First-principles data

formula, case, functional, upward displacement of the O atom at 56.26 fs [Å], upward displacement of the O atom at 69.23 fs [Å]
initially adsorbate-free Al(110) slab with O added at an areal density of 2.2 nm⁻², "recoil ejection of O from the surface, outward normal impulse on an outermost oxygen atom bound to the surface via 3 aluminum neighbors, recoil energy 9.691 eV, one trajectory in a 0.90 nm² simulation cell at 0 K", r²SCAN molecular dynamics, 3.54, 4.02